First-principles data

KNa2Au3P2 (R-3m) / SevenNet-0+D3(BJ) (machine-learned potential) / Voigt–Reuss–Hill shear modulus: 11.10 GPa / aggregate Young's modulus Y (VRH): 30.17 GPa / elastic constant C11: 50.12 GPa / elastic constant C12: 29.41 GPa / elastic constant C13: 24.95 GPa / elastic constant C33: 62.94 GPa
copper germanium telluride (Cu2GeTe3) (Fdd2, orthorhombic) / r²SCAN+SOC / DOS near E_F (about ±0.4 eV): 0.219 states/eV per atom
Ta3CN2 (P-6m2, hexagonal), sulfur-for-nitrogen substitution (S_N) (site 1 of 2), 1/16 substitution / HISS / DOS near E_F (about ±0.4 eV): 0.243 states/eV per atom
TbNiBC (P4/nmm), Fe substituting for Ni, 1 in 8 / PBEsol / unit cell dimension a: 3.507 Å / length of lattice vector c: 7.470 Å / mean distance between the dopant and its 4 nearest neighbours: 2.017 Å / atomic volume change ΔΩ/Ω_0: -0.144 %
Ru3PtNi2 (Pmma, orthorhombic), (100) face, thickness t = 7.4 Å / HSE06 / computed bandgap energy: 0.00 eV
Ca6IrAg5 (C2/m, monoclinic), platinum-for-silver substitution (Pt_Ag) (next to 8 Ca), 1/15 substitution / HISS / DOS near E_F (about ±0.4 eV): 0.399 states/eV per atom
B2 MnPd (Pm-3m), Na substituting for Pd, 1 in 16 / GAM / DOS near E_F (about ±0.4 eV): 0.562 states/eV per atom / cell spin magnetic moment: 0.000 Bohr magnetons / highest spin moment of any atom: 4.185 Bohr magnetons
BaCu2InS4 (I-42m, tetragonal) / r²SCAN+rVV10+SOC (remark: doubtful: the average over energy may be far from the value at the Fermi level itself, and can even change the other way) / DOS near E_F (about ±0.4 eV): 0.344 states/eV per atom
Ta7V6 (R-3m), (10-11) surface, 4.3 Å film / r²SCAN / surface energy σ: 2.93 J/m2
GaSe2 (P-1, triclinic), freestanding sheet, 2-layer stack / HSE06+D3 / electron band mass: 0.30 mₑ
VRuAg2 (P4/nmm, tetragonal) / r²SCAN+SOC / DOS near E_F (about ±0.2 eV): 0.492 states/eV per atom
Zr2NiAl8 (P4/mmm, tetragonal), manganese-for-nickel substitution (Mn_Ni), 1/4 substitution / PBEsol / DOS near E_F (about ±0.4 eV): 0.390 states/eV per atom
Sn2GeSi3N8 (R3m, rhombohedral) / HSE06 / computed largest gap near E_F: 2.875 eV / computed E_LUMO − E_HOMO: 2.875 eV
Sr2Au2PAs (P-6m2), (11-20) surface, 6.6 Å film / PBEsol (remark: doubtful) / WF: 3.95 eV
Nb4ZnC2P (P-6m2), neutral Nb-on-Zn antisite, 32-atom cell / r²SCAN+SOC / DOS near E_F (about ±0.4 eV): 0.368 states/eV per atom
Zr5C4 (R-3m, rhombohedral), (10-11) face, thickness t = 8.6 Å / PBEsol / computed bandgap energy: 0.00 eV
USeTe (Pnma, orthorhombic), (110) face, thickness t = 3.7 Å / PBEsol+SOC / highest spin moment of any atom: 1.914 Bohr magnetons / largest orbital moment magnitude on any atom: 3.590 Bohr magnetons
Pd5Ni2 (I4/mmm), (100) surface, 4.0 Å film / LDA / WF: 4.87 eV
Rh3Al4 (R-3m, rhombohedral), (10-11) face, thickness t = 10.7 Å / PBEsol / DOS near E_F (about ±0.2 eV): 0.487 states/eV per atom
SrIrNiZn (R3m), (11-20) surface, 8.4 Å film / r²SCAN / WF: 3.81 eV
Ca2CdSb2 (Pnma, orthorhombic), (100) face, thickness t = 10.7 Å / r²SCAN / ionisation energy: 3.26 eV
AlB4N5 (I-4, tetragonal) / r²SCAN / computed largest gap near E_F: 4.507 eV / computed E_LUMO − E_HOMO: 4.507 eV
SbSeCl (R-3m, rhombohedral), freestanding sheet, 1-layer-thick film / r²SCAN+D3(BJ) / computed bandgap energy: 1.61 eV
antimony monophosphide (SbP) (R3m, rhombohedral), freestanding sheet, 3-layer stack / PBEsol+D3(BJ) / cleaving energy: 1.45 J/m2
Na2TlAs (P21/m, monoclinic), lithium-for-sodium substitution (Li_Na) (next to 4 As, 5 Na and 3 Tl), 1/24 substitution / LDA (remark: doubtful: it includes the strain energy of another functional's geometry) / substitutional energy: -0.23 eV
Mg2Sc3Cu (P4/mmm, tetragonal) / r²SCAN / DOS near E_F (about ±0.2 eV): 0.783 states/eV per atom
Pt6NiZn2 (Fmmm, orthorhombic) / PET-OMat-S (machine-learned potential) / lowest ω_opt(Γ) (< 0 if imaginary): 84.60 cm-1
Ba3La3As2PSe3 (Cm) / r²SCAN / K_0: 52 GPa
TaW5Pt2 (P-4m2) / HSE06 / DOS near E_F (about ±0.4 eV): 0.673 states/eV per atom
ScRuIn (I4mm, tetragonal), (110) face, thickness t = 9.5 Å / HSE06 (remark: doubtful) / WF: 4.11 eV
RuRh2NiAl4 (Amm2, orthorhombic) / r²SCAN / DOS near E_F (about ±0.4 eV): 0.295 states/eV per atom
RbLi2YCl6 (R-3, rhombohedral) / r²SCAN+D3(BJ)-ATM / computed largest gap near E_F: 5.809 eV / computed E_LUMO − E_HOMO: 5.809 eV